According to DFT (PBEsol), Hf5Zr2C7 [No. 12] has a heat of formation of -1.0 eV/atom. At the SevenNet-0 (machine-learned potential) level, PbZnTe2 [R-3m] shows a heat of formation of -0.3 eV/atom.